{"formula": "amorphous SiO₂ surface bearing 4.1 OH groups per nm²", "case": "reaction O-H* + ZrCp(NMe2)3 → O-Zr(C5H5)(NMe2)2* + HNMe2 (with further changes of bonds; ZrCp(NMe2)3 = (cyclopentadienyl)tris(dimethylamido)zirconium), lateral cell area 1.45 nm², under 10 Pa of gas", "xc": "transition-state theory on r2SCAN+rVV10", "remark": "this method missed its lab check on sticking probabilities; an upper limit; no saddle was found; one patch of a glass that a learned potential made; other bonds change too; the slab has a lower form", "log10 of the net rate per site in s⁻¹, ignoring competing reactions (150 °C)": 4.2, "log10 of the net rate per site in s⁻¹, ignoring competing reactions (250 °C)": 4.1, "log10 of the net rate per site in s⁻¹, ignoring competing reactions (350 °C)": 4.1, "log10 of the net rate per site in s⁻¹, ignoring competing reactions (450 °C)": 4.1}
{"formula": "amorphous Al₂O₃ surface bearing 7.2 OH groups per nm²", "case": "reaction C3H7Cl2Si* + H* → C3H8 + Cl2Si* at a full inhibitor layer of trichloro(propyl)silane (bound by Si(nPr)Cl3 + H* → SiC3H7Cl2* + HCl; 2.7 per nm²), 1.11 nm² periodic slab model", "xc": "transition-state theory on r2SCAN+rVV10", "remark": "this method missed its lab check on layers' densities and losses; a lower path may exist; one patch of a glass that a learned potential made; the loss may only thin the layer; the saddle may be that of another motion; the slab has a lower form; with estimated vibrations", "log10 of the net rate per site in s⁻¹, ignoring competing reactions (150 °C)": -14.9, "log10 of the net rate per site in s⁻¹, ignoring competing reactions (250 °C)": -9.7, "log10 of the net rate per site in s⁻¹, ignoring competing reactions (350 °C)": -6.1, "log10 of the net rate per site in s⁻¹, ignoring competing reactions (450 °C)": -3.5}
{"formula": "amorphous HfO2 with 6.7 OH per nm²", "case": "reaction O-[C3H9Si]* + Hf(NMe2)4 → O-Hf(NMe2)3* + [C3H9Si]NMe2 (Hf(NMe2)4 = tetrakis(dimethylamido)hafnium) at a full inhibitor layer of (dimethylamino)trimethylsilane (bound by SiMe3(NMe2) + H* → SiC3H9* + C2H7N; 2.5 per nm²), 1.19 nm² cell, gas at 10 Pa", "xc": "transition-state theory on optB88-vdW//r2SCAN+rVV10", "remark": "not checked against measurements; an unconfirmed saddle; one patch of a glass that a learned potential made; other bonds change too; with estimated vibrations", "log10 of the net rate per site in s⁻¹, ignoring competing reactions (150 °C)": -14.5, "log10 of the net rate per site in s⁻¹, ignoring competing reactions (250 °C)": -12.8, "log10 of the net rate per site in s⁻¹, ignoring competing reactions (350 °C)": -11.6}
{"formula": "a-Si₃N₄ surface bearing 4.3 NH₂ groups and 4.3 NH groups per nm²", "case": "reaction Mo(CO)6 → Mo(CO)5* + CO at a full inhibitor layer of CF3COOH (bound by CF3COOH + NH2* → C2O2F3* + NH3; 3.4 per nm²), less one molecule per cell,, lateral cell area 1.16 nm², under 10 Pa of gas", "xc": "transition-state theory on rev-vdW-DF2//r2SCAN+rVV10", "remark": "not checked against measurements; its edge-sharing tetrahedra may be unusually reactive; one patch of a glass that a learned potential made; the slab has a lower form; with estimated vibrations", "log10 of the net rate per site in s⁻¹, ignoring competing reactions (150 °C)": -13.3, "log10 of the net rate per site in s⁻¹, ignoring competing reactions (250 °C)": -10.9, "log10 of the net rate per site in s⁻¹, ignoring competing reactions (350 °C)": -9.3}
{"formula": "bare Ru(0001)", "case": "reaction RuO4 → RuO3* + O* at a full inhibitor layer of N,N-dimethylaniline (bound by PhNMe2 → C8H10N* + ½ H2; 1.9 per nm²), less one molecule per cell,, 1.57 nm² cell, gas at 10 Pa", "xc": "transition-state theory on r2SCAN+rVV10", "remark": "not checked against measurements; an unconfirmed saddle; with estimated vibrations", "log10 of the net rate per site in s⁻¹, ignoring competing reactions (150 °C)": 4.3, "log10 of the net rate per site in s⁻¹, ignoring competing reactions (250 °C)": 4.3, "log10 of the net rate per site in s⁻¹, ignoring competing reactions (350 °C)": 4.2}
{"formula": "clean (110) facet of W", "case": "reaction [S]* + Hf(NMe2)4 → NMe2* + [S]Hf(NMe2)3* (Hf(NMe2)4 = tetrakis(dimethylamido)hafnium) at a full inhibitor layer of butanethiol (bound by BuSH → C4H9* + S* + ½ H2; 2.7 per nm²), lateral cell area 1.48 nm², under 10 Pa of gas", "xc": "transition-state theory on optB88-vdW//r2SCAN+rVV10", "remark": "not checked against measurements; from a constrained structure, not a true saddle; the product can fall back, so it assumes a further step that takes 1 s; the separated products may be too high; with estimated vibrations", "log10 of the net rate per site in s⁻¹, ignoring competing reactions (150 °C)": -15.1, "log10 of the net rate per site in s⁻¹, ignoring competing reactions (250 °C)": -16.0, "log10 of the net rate per site in s⁻¹, ignoring competing reactions (350 °C)": -16.6}
{"formula": "bare TiN(100)", "case": "reaction MoCl5 → MoCl4* + Cl* at a full inhibitor layer of butylphosphonic acid (bound by BuPO3H2 → PC4H10O3* + ½ H2; 5.6 per nm²), less one molecule per cell,, 1.78 nm² cell, gas at 10 Pa", "xc": "transition-state theory on rev-vdW-DF2//r2SCAN+rVV10", "remark": "not checked against measurements; a product has no bond to the surface, and might desorb; an unconfirmed saddle; each molecule is taken to wait as the bound ion; the adsorbed precursor is ionized, so this holds only at about one per cell; the product can fall back, so it assumes a further step that takes 1 s; with estimated vibrations", "log10 of the net rate per site in s⁻¹, ignoring competing reactions (250 °C)": -2.4, "log10 of the net rate per site in s⁻¹, ignoring competing reactions (400 °C)": -5.2, "log10 of the net rate per site in s⁻¹, ignoring competing reactions (550 °C)": -6.9}